MACE-MPA-0 (machine-learned potential) gives S1 Se2 Y2 (P-6m2, No. 187) a min. optical phonon freq. at Γ (imag. as negative) of -51.23 cm^-1.
HSE06@PBE gives the (100) surface of Al3P2As (Imm2) (3.9 Å film) an E_vac − E_CBM of 3.4 eV.
PET-MAD-S 1.6 (machine-learned potential) gives In2 O8 Ta1 V1 (Amm2, No. 38) a polycrystalline shear modulus in the Voigt-Reuss-Hill approximation of 41.08 GPa, a Hill-averaged Young's modulus of 105.5 GPa, an ω_max(Γ) of the simulation cell of 933.0 cm^-1, a mixing energy relative to InVO4 and InTaO4 in the Cmcm structure of 9.391 meV atom⁻¹, a Poisson's ratio (Voigt–Reuss–Hill average) of 0.284 and a longitudinal wave velocity of the polycrystalline aggregate of 4.867 km s⁻¹.
DFT-LDA predicts that a 2D sheet of Bi2 Ge1 S2 Te2 (R3m, No. 160) (layer count 1) has a ΔHf of -0.2 eV/atom.
PET-MAD-S 1.6 (machine-learned potential) gives the (100) surface of bridgmanite (MgSiO3) (Pnma) (4.9 Å film) a surface energy of 1.3 J/m^2.
GGA-PBEsol predicts that neutral antisite In on the Al sublattice (In_Al) in Al1 In1 Li2 S4 (I-4, No. 82) (vs. pure elements, 32 atoms/cell) has an E_form of 1.4 eV.
vdW-DF2 gives a 2D sheet of tantalum disulphide (R-3m, No. 166) (layer count 1) (remark: doubtful: it includes the strain energy of another functional's geometry) a ΔHf of -1.1 eV/atom.
GGA-PBE predicts that the (11-20) surface of Pb2SSe (P3m1) (5.0 Å film) has an IP of 4.5 eV.